When tetragonal TiO2 (P42/mnm) (in the SnO2 lattice) is calculated with LDA (remark: doubtful), the computed minimum direct band gap is 1.492 eV. As measured, unstrained TiO2 (rutile, P42/mnm) has a smallest direct gap of 3.2 eV. When tetragonal Co3Pt2Cu3 (P4mm) is calculated with PET-OMat-S (machine-learned potential), the G_Hill is 73.46 GPa, the E_Hill is 192.9 GPa, the c11 is 233.7 GPa, the c12 is 138.7 GPa, the c13 is 142.3 GPa and the c33 is 231.9 GPa. When Ba2OI2 (Cmmm) is calculated with MACE-MPA-0+D3(BJ) (machine-learned potential), the heat of formation is -2.30 eV atom⁻¹. When orthorhombic TiTa3C4 (Pmmm) is calculated with optB88-vdW, the atomic volume is 10.9 Å^3/atom.